Simulation summary

* wurtzite AlN (P63mc), temperature: 500: r²SCAN κL along c at 500 K (r2SCAN-BTE) 149.87 W m⁻¹ K⁻¹
* InSiAsO6 (#149), temperature: 500: r²SCAN κL along c at 500 K (r2SCAN-BTE) 9.56 W m⁻¹ K⁻¹